Cl6GeRbSc (P312), neutral chlorine vacancy, 27-atom cell, μi = μi(pure element) by HSE06 (remark: doubtful: it includes the strain energy of another functional's geometry) → defect formation enthalpy ΔHf 3.15 eV
beta-BiO4Ta, lanthanum substituting for tantalum (site 1 of 2), sublattice concentration 1/4 by r²SCAN → doped-site bond distance d_avg, averaged over the 6 nearest neighbours 2.446 angstrom, relative change in volume per atom 2.143 %
delafossite CoO2Pt, gold substituting for cobalt, sublattice concentration 1/7 by GGA-PBEsol → substitutional energy 5.51 eV
Zn7Se2Te5 (Cm), Sb substituting for Te (site 1 of 5), 1 in 15 by LDA (remark: doubtful: it includes the strain energy of another functional's geometry) → substitutional energy 1.45 eV
CuHfPd (P4/nmm), silver substituting for palladium, sublattice concentration 1/8 by PET-OMat-S (machine-learned potential) → substitutional energy 1.30 eV
F4HgNa2 (C2/m) by GGA-PBEsol → bulk modulus K 45 GPa
Ba3SrNb2O9 (P-3m1), Hf substituting for Nb, 1 in 4 by r2SCAN+D3(BJ)-ATM → substitutional energy 0.87 eV
Mg2La3Ag (C2/m), Y substituting for La (next to 4 Ag, 6 La and 4 Mg), 1 in 12 by GGA-PBEsol → average DOS within approximately ±0.4 eV of the Fermi level 1.016 states/eV per atom
CaIn2LaRh4 (P-6m2) by r2SCAN+SOC → computed band gap 0.00 eV
Al5BN3As3 (P3m1), neutral Al vacancy (site 5 of 5), 48-atom cell, from the pure elements by LDA (remark: doubtful: it includes the strain energy of another functional's geometry) → defect formation enthalpy ΔHf 0.22 eV
Ti3FeIr2 (P4/mmm) by GGA-PBEsol → average DOS within approximately ±0.2 eV of the Fermi level 0.772 states/eV per atom
InGa7Sb8 (Fmm2), Al substituting for Ga (site 3 of 3), 7.14% Al by HSE06 → lattice parameter along the a axis 8.767 angstrom, length of lattice vector b 17.51 angstrom, c-axis lattice parameter 12.36 angstrom, doped-site bond distance d_avg, averaged over the 4 nearest neighbours 2.667 angstrom, relative change in volume per atom 0.040 %
CuTe2Ti6(10-10) surface (P-62m), d_slab = 12.2 Å by HSE06 → average DOS within approximately ±0.2 eV of the Fermi level 0.709 states/eV per atom
A-type O3Y2(10-11) surface (P-3m1), d_slab = 22.1 Å by HSE06 → valence band maximum below the vacuum level 2.47 eV
MgNi4O8 (R-3m), silver substituting for nickel (site 2 of 2), sublattice concentration 1/8 by r²SCAN (remark: doubtful: the moment doesn't fit the electron count, so bands are partly filled on this k-mesh) → total spin magnetic moment of the cell 3.818 Bohr magnetons, largest on-site spin moment 1.681 Bohr magnetons
AlOs, (110)-oriented film, t ≈ 11 Å, outermost Os atoms replaced with Fe by WC → workfunction 4.73 eV
Al4ScY5(1 1 0) surface (P4/mmm), d_slab = 10.1 Å by WC → workfunction 2.83 eV
W2O3I4 (C2/m), sheet, 1 layer by r2SCAN+rVV10 → E_f -1.28 eV per atom
In3Ga2PSb4 (R3m), (11-20) surface, 6.6 Å film by GGA-PBEsol → electron affinity 4.58 eV
B4NiY (I4/mmm), neutral nickel vacancy, 24-atom cell, μi = μi(pure element) by r2SCAN+rVV10 → defect formation enthalpy ΔHf 2.83 eV
HfZr4Co5 (P4/mmm), Ti substituting for Zr (site 1 of 2), 1 in 16 by GGA-PBEsol → average DOS within approximately ±0.4 eV of the Fermi level 1.032 states/eV per atom, spin polarization near EF -1.87 %
ScZr2InN (P4/mmm), neutral Zr vacancy, 30-atom cell, from the pure elements by GGA-PBEsol → defect formation enthalpy ΔHf 1.77 eV
CaMnO8Re (Cm) by DD-r2SCANH+SOC → computed band gap 5.00 eV
CsKNa2Te2 (P-3m1) by MACE-MPA-0 (machine-learned potential) → Voigt–Reuss–Hill shear modulus 9.55 GPa, aggregate Young's modulus Y (VRH) 23.22 GPa, elastic constant C11 31.83 GPa, elastic constant C12 9.50 GPa, elastic constant C13 6.76 GPa, elastic constant C33 18.34 GPa